Compound & Symmetry & System & Functional & Result & experiment \\
\hline
orthorhombic Mg$_{3}$Se$_{2}$S & Cmc2$_{1}$ & +1% biaxial strain in the (010) plane & PBEsol & longest center-to-vertex distance in the S coordination polyhedron 2.464 Å; ε$_{⊥}$ (normal to the (010) plane) -1.111 % & - \\
24R-SiC & - & at 3 GPa & LDA & cell length a 3.054 Å; lattice parameter c 59.92 Å; ρ$_{calc}$ 3.301 g/cm3; mean NN distance 1.870 Å; minimum first-shell distance around C 1.869 Å; longest center-to-vertex distance in the C coordination polyhedron 1.878 Å & SiC (21R, R3m) at ambient pressure: a = 3.08, c = 52.89 Å; SiC (phase not stated) at ambient pressure: density = 3.21 g/cm³ (platelets) \\